Computed values

- CdCoF4 (010) (Cmmm, orthorhombic), 13.9 Å thick film: DFT (PBEsol) magnetic moment 0.50 μB/atom
- VTiO4 (Cmmm), (010) surface, 13.0 Å film: DFT (PBEsol) magnetic moment 0.17 μB/atom
- anti-ThCr2Si2-type Ce2BiO2: revPBE+D3(BJ) magnetic moment 0.40 μB/atom
- orthorhombic manganese phosphide (001), 5.9 Å thick film: DFT (PBE) magnetic moment 1.06 μB/atom